Simulation summary

rev-vdW-DF2 gives the band of the antisymmetric Si-N stretch of NH bonded to two Si (one mode per cell) at the reacting site after the step N-H* + SiMe3(NMe2) → N-SiMe2(NMe2)* + CH4 on β-Si3N4(0001) with 6.0 NH2 and 6.0 NH per nm² (1.5 nm² cell) (remark: the product may have lower forms) an avg. bond length (stretching bonds) of 1.731 Å.

r²SCAN+rVV10 predicts that the band of the symmetric Si-H stretch of SiH2 bonded to Si (one mode per cell) at the reacting site after the step Si2H6(g) → Si2H5* + H* (at the two atoms of one dimer (bare Si and bare Ge)) on clean Si(001)-2×1 (2.4 nm² cell) (remark: the product may have lower forms) has an avg. bond length (stretching bonds) of 1.484 Å and a bond-parallel Cartesian force constant k_∥ between the two bonded atoms of 16.7 eV/Å².

r²SCAN+rVV10 predicts that the band of the Zr-Cl stretch of Cl bonded to Zr (mixed with the skeletal bend at Hf bonded to five O; one mode per cell) at the reacting site after the step Hf-O-H* + ZrCl4 → Hf-O-ZrCl3* + HCl (earlier: HfCl4 binds at O-H and loses Cl as HCl, then H2O replaces the grafted group's Cl with OH, releasing HCl (three times)) on α-cristobalite SiO₂(101) surface with 4.9 single silanol groups per nm² (1.6 nm² cell) (remark: the product may have lower forms) has an avg. bond length (stretching bonds) of 2.428 Å and a bond-parallel Cartesian force constant k_∥ between the two bonded atoms of 9.1 eV/Å².

DFT (PBEsol) gives the band of the Ga-O stretch of OH bonded to Ga (the 3rd highest in wavenumber of 3 such; 2 modes per cell) on hydroxylated (010) surface of β-Ga₂O₃ with terminal and bridging OH densities of 5.8 and 5.8 nm⁻² respectively (1.4 nm² cell) an avg. bond length (stretching bonds) of 1.927 Å.